First-principles data

Ga-Zn-O in the amorphous phase (Ga:Zn at. ratio 2:1), Ga atom (bonded to 5 O; 3.46 Å from the defect) at an O vacancy (charge +2; the missing O was bonded to 2 Ga and 1 Zn; nearest metals Ga at 1.9 Å, Ga at 2.1 Å, Zn at 2.5 Å, Ga at 3.4 Å and Ga at 3.5 Å); LAK on r²SCAN geometries (remark: such values missed their lab check; a learned potential made the glass); ⁷¹Ga quadrupole coupling constant (C_Q): 7.2 MHz
In-Ga-O in the amorphous phase (In:Ga at. ratio 2:1), Ga atom (bonded to 5 O at 1.88 to 2.10 Å), defect-free, quenched sample 5; LAK on r²SCAN geometries (remark: such values missed their lab check; a learned potential made the glass); ⁷¹Ga quadrupole coupling constant (C_Q): -16.5 MHz
Ga-Zn-O in the amorphous phase (Ga:Zn at. ratio 5:1), Ga atom (bonded to 4 O at 1.83 to 1.86 Å) (the higher in coupling of 2 such), defect-free, quenched sample 6; LAK on r²SCAN geometries (remark: such values missed their lab check; a learned potential made the glass); ⁷¹Ga quadrupole coupling constant (C_Q): 11.4 MHz
In-Ga-O in the amorphous phase (In:Ga at. ratio 1:2), Ga atom (bonded to 4 O at 1.77 to 1.97 Å), defect-free, quenched sample 6; LAK on r²SCAN geometries (remark: such values missed their lab check; a learned potential made the glass); ⁷¹Ga quadrupole coupling constant (C_Q): -27.7 MHz
amorphous In-Ga-Zn-O (In:Ga:Zn = 1:4:1), Ga atom (bonded to 4 O; 3.87 Å from the defect) at interstitial H (charge -1; as H on metal; nearest metals Ga at 1.7 Å, Ga at 1.8 Å, Ga at 2.7 Å, Ga at 2.9 Å and Zn at 3.2 Å); HSE06 on r²SCAN geometries (remark: such values missed their lab check; a learned potential made the glass; usually not the lowest form at this charge); ⁷¹Ga quadrupole coupling constant (C_Q): -9.0 MHz
Ga-Zn-O in the amorphous phase (Ga:Zn at. ratio 1:1), Ga atom (neighbours O at 1.85, 1.92 and 1.96 Å; H at 1.54 Å; nearest metal Ga at 2.91 Å; 1.54 Å from the defect) at interstitial H (charge -1; as H on metal; nearest metals Ga at 1.5 Å, Zn at 2.8 Å, Zn at 2.9 Å, Ga at 3.1 Å and Ga at 3.2 Å); r²SCAN (remark: such values missed their lab check; a learned potential made the glass; usually not the lowest form at this charge); ⁷¹Ga quadrupole coupling constant (C_Q): -38.1 MHz; EFG asymmetry parameter η: 0.37
In-Ga-O in the amorphous phase (In:Ga at. ratio 1:5), Ga atom (bonded to 4 O; to 5 O without the defect; 3.43 Å from the defect) at an O vacancy holding one H (charge -1; as H on metal; the missing O was bonded to 1 In and 2 Ga; nearest metals In at 1.8 Å, Ga at 2.0 Å, Ga at 2.2 Å, Ga at 3.3 Å and Ga at 3.5 Å); r²SCAN (remark: such values missed their lab check; a learned potential made the glass; metals trap two of the electrons, and in HSE06 such forms are almost never as stable as charge +1; the sign means little, as η is near 1); ⁷¹Ga quadrupole coupling constant (C_Q): 14.4 MHz; EFG asymmetry parameter η: 0.94
amorphous In-Ga-Zn-O (In:Ga:Zn = 1:3:2), Ga atom (with a share of the trapped electrons; neighbours O at 1.87, 1.94 and 1.98 Å; nearest metal In at 2.69 Å; 2.42 Å from the defect) at interstitial H (charge -1; as a hydroxyl; nearest metals Ga at 2.4 Å, Ga at 2.7 Å, Ga at 2.7 Å, Zn at 2.7 Å and Zn at 2.7 Å); HSE06 on r²SCAN geometries (remark: such values missed their lab check; a learned potential made the glass; metals trap two of the electrons, and in HSE06 such forms are almost never as stable as charge +1; includes a lasting rearrangement of the glass); ⁷¹Ga quadrupole coupling constant (C_Q): -31.5 MHz; EFG asymmetry parameter η: 0.32